Calculated properties

| Formula | Symmetry | System | Method | Remark | Result |
|---|---|---|---|---|---|
| bare W(110) | - | C atom (in C2H6N; bonded to 3 H and N; one of 2 alike) of reacted Ta(NMe2)5 (split into C8H24N4Ta (on W) and C2H6N (on W)), coverage 0.88 per nm² | RPBE ΔSCF on r2SCAN+rVV10 geometries | not checked against measurements; other products may be lower | C 1s BE shift (adsorbate-free surface WF added, ref. C bonded to 3 H and N in PDMAT gas) -0.30 eV |
| ruthenium monosilicide | No. 221 | Os diffusion via vacancies, begun from Os on an Si site and an Si vacancy, lowest pair configuration with Os relocated to an Ru site | optB86b-vdW on r2SCAN geometries | not checked against measurements; activation energies built on it missed their lab check | migration barrier in all three dimensions 1.78 eV; E_saddle,max (solute hops) − E_min (solute–vacancy pair) 1.78 eV |
| amorphous phase of In-Ga-Zn-O with 1:1:4 cation stoichiometry | - | hydroxyl's O at interstitial H (charge -1; with two electrons trapped on metals) | r2SCAN ΔSCF | a learned potential made the glass; most sites may ionize in a larger cell; some sites aren't minima in HSE06; some sites include a lasting rearrangement of the glass; most sites are probably less stable than at charge +1 | 1σ width of the O 1s core-level shift (CLS) distribution for 26 sites 0.53 eV |
| TiSi2(001) (Strukturbericht C54, clean surface) | - | surface Ti atom (bonded to 8 Si, and to F of the adsorbate; 0.1 Å above the adsorbate-free surface's top heavy atom) beside reacted SiMe3F (split into C3H9Si (on Si and Ti) and F (on Ti)), at a coverage of 0.64/nm² | RPBE ΔSCF on r2SCAN+rVV10 geometries | its lab check passed, but had no case like this; the thin slab distorts; the surface is metastable, as it has a lower form; other products may be lower | Ti 2p3/2 core-level shift with respect to the substrate line 1.08 eV |
| alpha-quartz silicon(IV) oxide | No. 154 | point defect Os_Si, charge +2, spin 1, about C2 symmetry, nucleus: Si with 4 O at 1.58 to 1.72 Å, 3.27 Å from the atom with the most spin, mean of 2 alike | DD-PBE0 on HSE06 geometries | the ground state is unsure; the isotropic part lacks core polarization | A_iso(²⁹Si) -2.99 MHz; A_dip(²⁹Si) (A∥ = A_iso + 2A_dip) -0.88 MHz |
| monoclinic gallium sesquioxide | - | point defect Hg_Ga, charge 0, spin 1/2, on the Ga site with 6 O at a mean 2.00 Å, about C1 symmetry, nucleus: Ga with 6 O at 1.92 to 2.10 Å, 3.19 Å from the atom with the most spin | HSE06 | the isotropic part lacks core polarization | ⁶⁹Ga principal hyperfine coupling constant (smallest in magnitude) -30.0 MHz; gallium-69 hyperfine parameter along the principal axis of second-strongest coupling -30.4 MHz; ⁶⁹Ga principal hyperfine coupling constant (largest in magnitude) -30.7 MHz |
| HfB2 | P6/mmm | Os on B's site, rich limits set by the pure elements or spontaneous vacancies, ignoring other compounds | PBEsol on r2SCAN geometries | not checked against measurements; may not be converged with the cell's size | Os impurity formation energy in the Hf-rich limit, referenced to bulk Os 5.53 eV; Os impurity formation energy in the B-rich limit, referenced to bulk Os 7.15 eV |
| CuAu-ordered GaAlAs2 | P-4m2 | interstitial Ni, an ordered alloy | r2SCAN | a lower state may be missing | unpaired-electron count n_unp at a net charge of +1 1; unpaired-electron count n_unp at a net charge of 0 0.0; Ni local moment for q = +1 (PAW sphere) 0.49 μB |
| H2O/Si-covered δ-Ni2Si(100) (b < a < c, Ni-terminated, 15.3 Si/nm²) | - | slab area 1.05 × 10⁻¹⁴ cm² per cell | r2SCAN+rVV10//rev-vdW-DF2 | the same calculation in rev-vdW-DF2 missed its lab check on clean surfaces | adsorption energy ΔE_ads (exothermic negative) -0.56 eV; ΔΔE_ads vs. clean surface (positive = weaker binding) 0.25 eV |
| clean (111) surface of nickel | - | surface Ni atom (bonded to H and 9 Ni, and to N of the adsorbate; 0.2 Å above the adsorbate-free surface's top heavy atom) beside the adsorbed product of the step NH3 → NH2* + H* (NH3 dissociates at a bond to H), at a coverage of 1.20/nm² | r2SCAN ΔSCF on r2SCAN+rVV10 geometries | the product may have lower forms; about the mean of a spin-split line | Ni 2p3/2 core-level shift with respect to the substrate line 0.14 eV; initial-state contribution to the substrate-referenced nickel 2p3/2 binding-energy shift -0.13 eV; core-hole screening contribution to the Ni 2p3/2 BE shift relative to the substrate signal 0.27 eV |
| Cl* on Al/Ru-terminated RuAl(110) | - | - | rev-vdW-DF2 | - | shortest Cl–Al bond length between adsorbate and surface 2.45 angstrom; shortest Cl–Ru bond length between adsorbate and surface 2.48 angstrom |
| B3 aluminium antimonide | - | point defect Au_Al | HSE06 | - | nearest-neighbour Au–Sb distance, charge state 0 2.65 angstrom; off-center displacement of Au (charge state 0) 0.14 angstrom |
| bare monoclinic ZrO2(-111) | - | O atom (bonded to C and Si) of intact adsorbed Si(OEt)4, coverage 0.75 per nm² | PBEsol ΔSCF on r2SCAN+rVV10 geometries | its lab check passed, but had no case like this | BE(O 1s) relative to E_vac of the surface prior to adsorption (single-line experimental calibration) 537.26 eV; O 1s core-level shift with respect to the substrate line 1.92 eV |
| clean (111) surface of aluminum | - | O atom (in C5H7CuO2; bonded to C, and to Al of the surface) of the adsorbed product of the step Cu(acac)2 → Cu(acac)* + acac*, at a coverage of 0.91/nm² | RPBE ΔSCF on r2SCAN+rVV10 geometries | not checked against measurements; the product may have lower forms | E_B(O 1s) + Φ(adsorbate-free surface) − E_B(O 1s of O bonded to 2 H in gas-phase H2O) -4.05 eV |
| Ga-Zn-O in the amorphous phase (Ga:Zn at. ratio 1:2) | - | O atom (neighbours Zn at 1.97 Å (which has 4 O), Zn at 1.97 Å (4 O), Zn at 1.98 Å (4 O), Zn at 2.25 Å (4 O); 2.31 Å from the defect) at an O vacancy (charge 0; the missing O was bonded to 4 Zn; nearest metals Zn at 1.7 Å, Zn at 1.8 Å, Zn at 2.0 Å, Zn at 3.1 Å and Zn at 3.3 Å) | HSE06 ΔSCF on r2SCAN geometries | not checked against measurements; a learned potential made the glass | O 1s core-level binding energy shift relative to the O average in the defect-free film -0.84 eV |
| hafnium(IV) oxide | No. 29 | Sr_Hf-Ti_Hf, charge-state-specific ground-state geometry | r2SCAN | the pair may not be bound; the supercell may bias an open shell's anisotropy; not checked against measurements | linear strain dependence of the formation energy under in-plane biaxial tension on (001), defect charge -4, Fermi level pinned at the valence band edge -314 meV/%; dE^f/dε under [100] uniaxial tension, charge state -4, E_F = E_V -20 meV/% |
| BP:Si (F-43m, N_Si = 6.7×10²⁰ cm⁻³, 1.56% of P sites) | - | neutral dopants on a regular lattice, r2SCAN cell of the dopant-free crystal, SOC off | r2SCAN | not checked against measurements | band velocity at E_F normalised to the undoped value after correction for band folding by the dopant array 0.95; unfolded-band spectral weight at k_F 89 %; site-projected band weight on Si (Fermi surface) 3.2 %; wavefunction weight of the undoped band on the replaced atom at k_F 0.9 % |
| gas-phase protolysis SiCl(CH3)3 + CH3C(O)OH → SiCl(CH3)2(OC(CH3)(O)) + CH4 | - | - | PBE0-D3(BJ)//ωB97X-D3(BJ) | - | reaction enthalpy ΔH_r (298 K) -91.6 kJ/mol |
| elementary step CCCC(CF2)O* → CCCC(CF)O* + F* on the Al/Cu-terminated θ-CuAl2(101) surface | - | - | optB88-vdW//rev-vdW-DF2 | the same calculation in rev-vdW-DF2 missed its lab check; the surface itself rearranges | E_a from the adsorbed reactant 0.17 eV |
| rutile titanium(IV) oxide | - | Al_Ti-H_i, charge -1, spin 1/2, about C1 symmetry, nucleus: Al with 6 O at 1.87 to 1.97 Å, part of the defect, 3.49 Å from the atom with the most spin | r2SCAN on HSE06 geometries | - | site spin magnetisation (Voronoi-cell integration) 0.000 electrons |
| indium monoarsenide | No. 216 | uniaxial strain ε_zz, z ⊥ (111), ε_xx = ε_yy = ε_xy = 0 | r2SCAN | - | elastic strain energy per atom under a tensile strain of 1.2% 1.4 meV/atom; elastic strain energy per atom under a tensile strain of 3% 8.4 meV/atom; elastic strain energy per atom under a tensile strain of 6% 32.1 meV/atom; elastic strain energy per atom under a tensile strain of 9% 68.6 meV/atom; elastic strain energy per atom under a tensile strain of 12% 114.8 meV/atom; elastic strain energy per atom under a tensile strain of 15% 166.8 meV/atom |
| elementary step SiHCl3* → SiCl3* + H* on the Cl-precovered (7.6 per nm²) Si-terminated RhSi(011) surface of MnP type, axes b < a < c | - | slab area 1.58 × 10⁻¹⁴ cm² per cell | harmonic transition-state theory on optB88-vdW//rev-vdW-DF2 | the same calculation in rev-vdW-DF2 missed its lab check on clean surfaces' barriers; the layer rearranges into a higher form than its reference, and a lower one may exist; may be too fast, as any rise to the separated fragments isn't counted | log10 k_f(200 °C) in s⁻¹ -1.0; log10 k_f(300 °C) in s⁻¹ 1.1; log10 k_f(400 °C) in s⁻¹ 2.6; log10 of the reactive sticking coefficient at 300 °C, neglecting site blocking by the layer -11.2 |
| V_O near the GeO2/Ge(001) interface, model 2 | - | 1.5 Å into the Ge from interface 1, total charge 0, reaction: Ge-Ge + H2O → Ge-OH + H-Ge | r2SCAN+rVV10 | one path at one site in one model; not checked against measurements | energy change from the isolated neutral site and gaseous H2O to the initial state -0.70 eV; apparent activation energy relative to the separated neutral site and gas-phase H2O 1.42 eV |
| wurtzite AlN | P63mc | Ge on Al's site next to S on N's site, charge -1, spin 1/2, about Cs symmetry, nucleus: S with 3 Al at 2.18 to 2.20 Å and 1 Ge at 2.52 Å, part of the defect, 2.52 Å from the atom with the most spin | HSE06 | - | site spin magnetisation (Voronoi-cell integration) 0.129 electrons; net s-electron spin within the atom's projector augmented-wave sphere 0.016 electrons; PAW-sphere p spin population of the atom 0.035 electrons; d-orbital spin population in the atom's PAW sphere 0.019 electrons |
| thermal ALD of Mo on Mo(110) from MoCp2Cl2, then AlH3(N(CH3)3) | - | doses: 10 Pa for 2 s then 100 Pa for 10 s, with 5 s purges | a mean-field microkinetic model on RPBE//rev-vdW-DF2 (worse than guessing on published processes) | this model missed its lab check; the precursor already loosens a ligand as it lands; the model has no sink for the precursor's carbon, so any that stays limits growth; the cycles deposit an excess of the co-reactant's metal, with solid C favoured; the co-reactant alone keeps depositing its own metal | net Mo gain per ALD cycle at a substrate temperature of 100 °C 0.00 atoms/nm²; net Mo gain per ALD cycle at a substrate temperature of 200 °C 0.00 atoms/nm²; net Mo gain per ALD cycle at a substrate temperature of 300 °C 0.00 atoms/nm²; net Mo gain per ALD cycle at a substrate temperature of 400 °C 0.021 atoms/nm² |
| surface step MoF5* + H* → MoF4* + HF* on the Mo/Si-terminated (110) surface of tetragonal MoSi2 | - | - | rev-vdW-DF2 | this method missed its lab check | E_a relative to separately adsorbed reactants 1.49 eV |
| a-ZrO2 on a-Al2O3 | - | O atom (bonded to 3 Zr at 2.00 to 2.14 Å; 2.8 Å from the defect's centre; 4.2 Å into the amorphous ZrO2 from the interface) at an O vacancy (charge 0; 5.6 Å into the amorphous ZrO2 from the interface) in a stack | HSE06 | one small model of the interface | ground-state intrinsic atomic orbital (IAO) charge on the oxygen atom -0.74 e |
| gas-phase Co(CH2CHCH2)(CO)3···Al(CH3)3 adduct formed prior to ligand exchange to Co(CH3)(CO)3 and Al(CH2CHCH2)(CH3)2 | - | singlet spin state | ωB97X-D3(BJ) | - | ΔS(298 K, 1 bar) relative to separated reactants -189.2 J/(mol K); bond length d_Co–Al of the additional bond between the two reacting species 2.90 angstrom; Co-Al Mayer bond order (extra bond between the reactants) 0.19; sum of Hirshfeld atomic charges Σq over the fragment from reactant 1 0.26 e |
| wurtzite GaN | P63mc | Mg on Ga's site next to a vacancy of Ga, net spin 2 μB at charge 0 and 3 μB at charge -1, in a metastable form at charge 0 | HSE06 | may be a broken-symmetry spin state; the spin is unsure; such values missed their lab check | emission FWHM at 0 K for hole capture in charge state -1 0.38 eV |
| tetragonal germanium(IV) oxide | - | point defect Rh_Ge, charge-state-specific ground-state geometry | HSE06 | the supercell may bias an open shell's anisotropy; not checked against measurements | rate of change of formation energy with (001) in-plane biaxial tensile strain at charge 0 -12 meV/%; strain coefficient of the formation energy for uniaxial stress along [100], tension positive, charge state q = 0 -3 meV/% |
| h-boron nitride | - | Al_B-O_N, at the measured lattice, charge 0, spin 1/2, about Cs symmetry, nucleus: B with 3 N at 1.44 to 1.45 Å, 2.56 Å from the atom with the most spin, mean of 2 alike | HSE06 | in a test radical the isotropic part was over 25% off the all-electron value | ¹¹B Fermi contact term A_iso -0.66 MHz; ¹¹B anisotropic hyperfine constant b (A∥ = a + 2b) -1.18 MHz |
| Ga_i point defect near the interface of a-HfO2 on a-InGaZn4O7 | - | 5.0 Å into the amorphous HfO2 from interface 1, bonded to 6 O at charge +3 | HSE06 | one site in one model | net spin polarization N↑ − N↓ in charge state +3 0.00 μB; d(Ga–O), shortest bond of the Ga atom, q = +3 1.831 angstrom; q_IAO(Ga), charge state +3 0.93 e |